With HSE06, we obtain for Na2CoGeO4 (Pc) a largest magnitude of the magnetisation integrated over one Co-centred atomic sphere of 2.51 μ_B. In the lab, Na2CoGeO4 (phase not stated) shows an ordered moment of 3 μB (for Co, 1.2 K).
With HSE06, we obtain for monoclinic MnMoF5 (No. 15) a largest magnitude of the magnetisation integrated over one Mn-centred atomic sphere of 4.17 μ_B and a largest magnitude of the magnetisation integrated over one Mo-centred atomic sphere of 1.71 μ_B.
With HSE06, we obtain for SrBiOsO6 (P-31c) a largest magnitude of the magnetisation integrated over one Os-centred atomic sphere of 0.61 μ_B.
With HSE06, we obtain for monoclinic NiVO4 (No. 12) a largest magnitude of the magnetisation integrated over one Ni-centred atomic sphere of 0.92 μ_B.